Calculated properties

compound; symmetry; theory; remark; formation energy per atom [eV per atom]; experiment
Sn3Pb3C4Ge2; P3m1; rev-vdW-DF2; -; 0.9; -
indium antimonide (InSb); P4/mmm; DFT-PBEsol; -; 0.1; InSb (F-43m): formation enthalpy -31.13 kJ/mol (298 K)
WReO6; Fm-3m; DFT-PBEsol; -; -1.9; -
AlGaAs2; Ima2; DFT-PBEsol; -; -0.4; -
Pb2BiTaO6; P4/mmm; DFT-r2SCAN; -; -1.7; -
La3Al; Pm-3m; SevenNet-l3i5 (machine-learned potential); -; -0.2; -
AuGaH4; Cmmm; DFT (LDA); doubtful: it includes the strain energy of another functional's geometry; 0.2; -
CsInHf2O6; P4/mmm; DFT-PBE; -; -2.4; -
PtNiSi; F-43m; DFT (LDA); -; -0.2; -
CoAgCu; Imm2; DFT-PBEsol; -; 0.4; -
TiVO4; Cmmm; DFT-r2SCAN; doubtful: it includes the strain energy of another functional's geometry; -2.9; -
SbGaP2; P3m1; PBE+D3; doubtful: it includes the strain energy of another functional's geometry; 0.0; -
YGaSn; P-62m; DFT-PBEsol; -; -0.6; -
ScMn6Ge6; P6/mmm; DFT-PBE; -; -0.3; -
SbBa3; Fm-3m; DFT-PBE; -; -0.3; -
YZn3PAs2; P-6m2; PET-OMAD-S (machine-learned potential); -; -0.3; -